With DFT-r2SCAN, we obtain for tetragonal Ta$_2$MoGa (110) (No. 123) (slab thickness = 7.0 Å) a surface energy of 2.20 J m⁻².

With DFT-PBEsol, we obtain for orthorhombic Mg$_5$Rh$_6$Sn (010) (No. 65) (slab thickness = 19.7 Å) a surface energy of 1.78 J m⁻².

With DFT-PBEsol, we obtain for tetragonal LaRhPtAl$_2$ (100) (No. 129) (slab thickness = 6.5 Å) a surface energy of 1.55 J m⁻².

Calculations on trigonal Pb$_5$CdS$_6$ (10$\bar{1}$0) (No. 164) (slab thickness = 3.6 Å) with MS-PBEl (remark: doubtful: it includes the strain energy of another functional's geometry) yield a surface energy of 0.33 J m⁻².

With DFT-r2SCAN, we obtain for orthorhombic Sr$_3$SiCl$_2$ (010) (No. 71) (slab thickness = 13.2 Å) a surface energy of 0.23 J m⁻².

With SevenNet-0 (machine-learned potential), we obtain for tetragonal Rb$_2$AsOF$_5$ (100) (No. 107) (slab thickness = 5.9 Å) a surface energy of 0.14 J m⁻².

Calculations on rhombohedral KIrS$_2$ (11$\bar{2}$0) (No. 166) (slab thickness = 5.6 Å) with DFT-PBEsol yield a surface energy of 0.96 J m⁻².

With MACE-MPA-0 (machine-learned potential), we obtain for orthorhombic HfTi$_2$SiO$_8$ (010) (No. 35) (slab thickness = 9.7 Å) a surface energy of 0.84 J m⁻².

Calculations on the (100) surface of CaRuCoSi2 (I-4m2) (6.0 Å film) with HSEsol (remark: doubtful: it includes the strain energy of another functional's geometry) yield a surface energy of 2.20 J m⁻².

Calculations on tetragonal CaRh$_2$Ge$_2$ (100) (No. 129) (slab thickness = 8.4 Å) with r²SCAN+SOC (remark: doubtful: it includes the strain energy of another functional's geometry) yield a surface energy of 1.22 J m⁻².

Calculations on the (110) surface of ScPtAgIn (F-43m) (4.7 Å film) with PET-MAD-S 1.6 (machine-learned potential) yield a surface energy of 1.07 J m⁻².

Calculations on monoclinic NaSnF$_2$Br (001) (No. 11) (slab thickness = 7.7 Å) with MS0 (remark: doubtful: it includes the strain energy of another functional's geometry) yield a surface energy of 0.20 J m⁻².

With DFT-PBEsol, we obtain for tetragonal HfPd$_4$Au$_4$ (001) (No. 139) (slab thickness = 3.9 Å) a surface energy of 1.68 J m⁻².

Calculations on rhombohedral Ti$_2$Cr$_2$C$_3$ (10$\bar{1}$1) (No. 166) (slab thickness = 5.1 Å) with DFT-PBEsol yield a surface energy of 3.22 J m⁻².

With MS-B86bl, we obtain for rhombohedral SrPuO$_4$ (11$\bar{2}$0) (No. 166) (slab thickness = 7.8 Å) (remark: doubtful: it includes the strain energy of another functional's geometry) a surface energy of 0.40 J m⁻².

With DFT-PBEsol, we obtain for monoclinic Pb$_5$S$_2$SeTe$_2$ (010) (No. 12) (slab thickness = 8.7 Å) a surface energy of 0.33 J m⁻².

With MACE-MPA-0 (machine-learned potential), we obtain for cubic HfSeTe (110) (No. 216) (slab thickness = 11.0 Å) a surface energy of 0.32 J m⁻².

With SevenNet-0 (machine-learned potential), we obtain for tetragonal LaCu$_2$GaSn (100) (No. 129) (slab thickness = 4.4 Å) (remark: doubtful: the cells may differ in a second way, such as a distortion that only some of them made, so their differences needn't come from the stated change) a surface energy of 0.85 J m⁻².

With DFT-HSE06, we obtain for orthorhombic PbSnSe$_2$ (001) (No. 65) (slab thickness = 15.1 Å) (remark: doubtful: it includes the strain energy of another functional's geometry) a surface energy of 0.17 J m⁻².

Calculations on cubic NbFeIrAl (110) (No. 216) (slab thickness = 8.6 Å) with DFT-PBEsol (remark: doubtful) yield a surface energy of 2.26 J m⁻².

With DFT-HSE06, we obtain for the (110) surface of AcOH (F-43m) (6.2 Å film) a surface energy of 0.73 J m⁻².

Calculations on hexagonal V$_4$GeSiN$_2$ (11$\bar{2}$0) (No. 187) (slab thickness = 5.9 Å) with DFT-r2SCAN yield a surface energy of 2.01 J m⁻².

With r²SCAN+rVV10, we obtain for orthorhombic In$_4$GeS$_3$ (100) (No. 59) (slab thickness = 8.3 Å) a surface energy of 0.51 J m⁻².

Calculations on monoclinic In$_2$S$_2$Se (001) (No. 15) (slab thickness = 6.0 Å) with DFT-PBEsol yield a surface energy of 0.29 J m⁻².